Simulation summary

1. BaCu2O4 (space group I41/a): r2SCAN + SOC (remark: The undoped crystal's own electrons and holes change the coefficient by 10 μV/K or more up to 10¹⁸ per cm³ at 600 K and up to 10²⁰ at 900 K, and the second set's often at heavier doping and lower temperature too. Those values hang on the gap, and on giving electrons and holes the same relaxation time. r2SCAN usually makes a gap too narrow. HSE06 gives these bands a gap of 2.22 eV; The holes are so heavy that they may hop rather than move in bands, which the calculation assumes) undoped conductivity over relaxation time (600 K) 0.0014 ×10¹⁸ per Ω m s, undoped conductivity over relaxation time (900 K) 0.049 ×10¹⁸ per Ω m s
2. Ba4Mn3HfO12 (space group R-3m): r2SCAN+U formation energy -2.86 eV/atom
3. BaCu2P4 (space group Fddd): HSE06 + SOC undoped carriers of each sign (300 K) 7.9e+19 per cm³, undoped carriers of each sign (600 K) 1e+20 per cm³, undoped carriers of each sign (900 K) 1.4e+20 per cm³
4. YCrB4 (space group Pbam), Y 3d core electrons, reference: yttrium, in space group 194: r²SCAN binding energy from the Fermi level 155.31 eV, binding energy shift -0.49 eV, initial state part of the shift -1.30 eV, screening part of the shift 0.81 eV
5. Zn2TeSe (space group R3m): HSE06 + SOC undoped Seebeck coefficient with scattering by density of states (600 K) -954 μV/K, undoped Seebeck coefficient with scattering by density of states (900 K) -672 μV/K
6. MgCdSe2 (space group R3m), electron carriers: r2SCAN + SOC Seebeck coefficient at 300 K (doping 1e+18 per cm³) -261 μV/K, Seebeck coefficient at 300 K (doping 1e+19 per cm³) -98 μV/K, Seebeck coefficient at 300 K (doping 1e+20 per cm³) -26 μV/K
7. Ge4TeSe3 (space group R3m), Ge 3d5/2 core electrons: HSE binding energy from the valence band top 29.64 eV
8. AgAsSe (space group P21): r²SCAN theoretical band gap 0.00 eV